First-principles data

4H-SiC (P63mc), Cl on C's site next to P on C's site, 4H polytype, charge -1, spin 1/2, on the hexagonal site of C and the quasi-cubic site of C, about C1 symmetry, nucleus: Si with 3 C at 1.83 to 1.84 Å and 1 Cl at 2.38 Å, with the most spin; DFT-HSE06 (remark: probably depends on the cell's size; the isotropic part lacks core polarization); smallest-magnitude principal value of the ²⁹Si hyperfine tensor -28.8 MHz; ²⁹Si principal hyperfine coupling constant (intermediate in magnitude) -28.9 MHz; largest-magnitude principal value of the ²⁹Si hyperfine tensor -141 MHz